Simulation summary

tetragonal Ti$_2$Co$_4$CuRh (P4/mmm), at 5 GPa
functional: DFT-PBEsol
density of states within about 0.4 eV of the Fermi energy: 1.020 states/eV per atom
spin polarisation of the electronic states near the Fermi level: -18.48 %
largest on-site spin moment: 0.604 μB

monoclinic ordered Hf$_{0.5}$Zr$_{0.5}$Ta$_2$MoC$_3$ (Pm), +1.5% biaxial strain in the (010) plane
functional: DFT-PBEsol
density of states within about 0.4 eV of the Fermi energy: 0.333 states/eV per atom
strain-induced change in total energy: 9.411 meV per atom
mean in-plane normal stress in the tension-positive convention: 8.107 GPa

monoclinic ordered PdSe$_{0.5}$S$_{1.5}$ (P2$_1$)
functional: r2SCAN+rVV10
density of states within about 0.4 eV of the Fermi energy: 0.127 states/eV per atom

monoclinic Ti$_4$GeSSe$_9$ (Cm)
functional: rev-vdW-DF2
density of states within about 0.4 eV of the Fermi energy: 0.359 states/eV per atom

rhombohedral PdPt$_3$Se$_8$ (R-3), +2.4% biaxial strain in the (0001) plane, other dimensions held
functional: DFT-r2SCAN
density of states within about 0.4 eV of the Fermi energy: 0.638 states/eV per atom
strain-induced change in total energy: 15.85 meV per atom
mean in-plane normal stress in the tension-positive convention: 4.998 GPa

Sc3In3Sb2S4 (P-1)
functional: DFT-r2SCAN
density of states within about 0.4 eV of the Fermi energy: 0.146 states/eV per atom

triclinic Co$_9$AgCu$_2$ (P-1)
functional: DFT-HSE06
density of states within about 0.4 eV of the Fermi energy: 0.300 states/eV per atom
spin polarisation of the electronic states near the Fermi level: -28.50 %
largest on-site spin moment: 2.221 μB

rhombohedral WCo$_4$NiSi$_9$ (R3m)
functional: DFT-r2SCAN
density of states within about 0.4 eV of the Fermi energy: 0.304 states/eV per atom